Simulation summary

When near-surface F out-diffusion in Rh(100) (the most weakly bound atom of an adsorbed layer of 10.4 F atoms/nm² (6 per cell), with the others left on the surface, from its most stable site up to 2.15 Å deep to that on the surface) is calculated with BEEF-vdW on rescaled rev-vdW-DF2 geometries (remark: not checked against measurements; metastable, as a structure with another adatom moved lies lower; the saddle leads to a state with another adatom moved; not the effective barrier, as the route passes a lower minimum that would trap the atom), the E_TS − E_IS without zero-point energy is -0.01 eV.
We ran rev-vdW-DF2 on outward N diffusion at RuAl(100) (Al-terminated) (the most weakly bound atom of an adsorbed layer of 5.6 N atoms/nm² (4 per cell), with the others left on the surface, from its most stable site up to 2.15 Å deep to that on the surface) (remark: not checked against measurements; metastable, as a structure with another adatom moved lies lower; the saddle leads to a state with another adatom moved; not the effective barrier, as the route passes a lower minimum that would trap the atom) and found that its E_TS − E_IS without zero-point energy is 0.30 eV.
When outward diffusion of B at the Si-terminated NiSi2(111) surface (2.0 B atoms/nm², from its most stable site 2.58 to 5.16 Å deep to that up to 2.58 Å deep) is calculated with BEEF-vdW on rescaled rev-vdW-DF2 geometries (remark: not checked against measurements; the saddle leads to a state with a displaced host atom; not the effective barrier, as the route passes a lower minimum that would trap the atom), the E_TS − E_IS without zero-point energy is 0.14 eV.
When outward migration of H at the Si-terminated (021) surface of C49-TiSi2 (axes a < c < b, the most weakly bound atom of an adsorbed layer of 9.8 H atoms/nm² (8 per cell), with the others left on the surface, from its most stable site up to 2.37 Å deep to that on the surface) is calculated with BEEF-vdW on rescaled rev-vdW-DF2 geometries (remark: not checked against measurements; the real surface would probably be partly covered by its own adatoms; metastable, as a structure with another adatom moved lies lower; not the effective barrier, as the route passes a lower minimum that would trap the atom), the E_TS − E_IS without zero-point energy is 0.04 eV.
We ran rev-vdW-DF2 on inward N diffusion at stepped Ru(10-15) (the most weakly bound atom of an adsorbed layer of 4.9 N atoms/nm² (5 per cell), with the others left on the surface, from its most stable site up to 2.15 Å deep to that 2.15 to 4.3 Å deep) (remark: not checked against measurements; not the effective barrier, as the route passes a lower minimum that would trap the atom) and found that its E_TS − E_IS without zero-point energy is 2.34 eV.
We ran RPBE on rescaled rev-vdW-DF2 geometries on inward migration of F at the Si-terminated h-MoSi2(10-11) surface (the most weakly bound atom of an adsorbed layer of 9.8 F atoms/nm² (7 per cell), with the others left on the surface, from its most stable site on the surface to that up to 2.15 Å deep) (remark: not checked against measurements; metastable, as a structure with a displaced host atom lies lower; a whole plane shifted sideways, so it may depend on the slab's size; the saddle leads to a state with another adatom moved; not the effective barrier, as the route passes a lower minimum that would trap the atom) and found that its E_TS − E_IS without zero-point energy is 4.12 eV.
When Si out-diffusion at the Al-terminated γ-TiAl(110) surface (indices of the four-atom cell, 1.5 Si atoms/nm², from its most stable site 2.15 to 5 Å deep to that up to 2.15 Å deep) is calculated with r²SCAN+rVV10 on rescaled rev-vdW-DF2 geometries (remark: not checked against measurements; the slab may have a lower magnetic state; a whole plane shifted sideways, so it may depend on the slab's size; metastable, as a structure with a displaced host atom lies over 1 eV lower; the saddle leads to a state with a displaced host atom; not the effective barrier, as the route passes a lower minimum that would trap the atom), the E_TS − E_IS without zero-point energy is 0.12 eV.
When N migration toward the Al/Rh-terminated (110) face of RhAl from just beneath it (the most weakly bound atom of an adsorbed layer of 5.3 N atoms/nm² (4 per cell), with the others left on the surface, from its most stable site 2.15 to 4.3 Å deep to that up to 2.15 Å deep) is calculated with rev-vdW-DF2 (remark: not checked against measurements; not the effective barrier, as the route passes a lower minimum that would trap the atom), the E_TS − E_IS without zero-point energy is 0.83 eV.
We ran BEEF-vdW on rescaled rev-vdW-DF2 geometries on C diffusion in tetragonal WSi2 from the subsurface toward the Si-terminated (112) facet (1.2 C atoms/nm², from its most stable site 2.15 to 4.3 Å deep to that up to 2.15 Å deep) (remark: not checked against measurements; a host atom moved far off its site; the saddle leads to a state with a displaced host atom; not the effective barrier, as the route passes a lower minimum that would trap the atom) and found that its E_TS − E_IS without zero-point energy is 0.35 eV.
We ran rev-vdW-DF2 on inward H transport at the δ-Ni2Si(100) surface terminated by Ni (axes b < a < c, the most weakly bound atom of an adsorbed layer of 9.6 H atoms/nm² (5 per cell), with the others left on the surface, from its most stable site up to 2.15 Å deep to that 2.15 to 4.3 Å deep) (remark: not checked against measurements; not the effective barrier, as the route passes a lower minimum that would trap the atom) and found that its E_TS − E_IS without zero-point energy is 0.60 eV.
When outward H diffusion at stepped Mo(321) (the most weakly bound atom of an adsorbed layer of 10.8 H atoms/nm² (6 per cell), with the others left on the surface, from its most stable site 2.15 to 4.3 Å deep to that up to 2.15 Å deep) is calculated with rev-vdW-DF2 (remark: not checked against measurements; not the effective barrier, as the route passes a lower minimum that would trap the atom), the E_TS − E_IS without zero-point energy is 0.30 eV.
We ran r²SCAN+rVV10 on rescaled rev-vdW-DF2 geometries on O in-diffusion at Si-terminated TaSi2(10-12) (the most weakly bound atom of an adsorbed layer of 4.9 O atoms/nm² (5 per cell), with the others left on the surface, from its most stable site up to 2.15 Å deep to that 2.15 to 4.3 Å deep) (remark: not checked against measurements; not the effective barrier, as the route passes a lower minimum that would trap the atom) and found that its E_TS − E_IS without zero-point energy is 2.60 eV.